DFT results

r²SCAN run on Re2Si in Pbam, orthorhombic finished: total magnetic moment per atom = 0.00 μB/atom